Q: What does HSE06 on r²SCAN+rVV10 geometries give for monolayer α-In2Se3-type Ga2Se2Te whose planes run Se, Ga, Te, Ga, Se from the bottom (relaxed starting from the polar arrangement, bottom metal 4-fold, top metal 6-fold coordinated) (remark: not checked against measurements; the polar form is unstable; another form is lower than the polar one)?
A: The out-of-plane dipole moment per unit area P_2D (positive upward) is -9.98 pC/m and the electrostatic potential step ΔV (upper minus lower vacuum) is -1.127 V.